Computed values

r2SCAN+rVV10 predicts that the noncentrosymmetric orthorhombic Pca2₁ polymorph of ZrO2 (+3% biaxial strain in the (001) plane of the film) has a mean Zr charge state from Bader partitioning, positive for electron loss of 2.69 e and a mean O charge state from Bader partitioning, positive for electron loss of -1.35 e.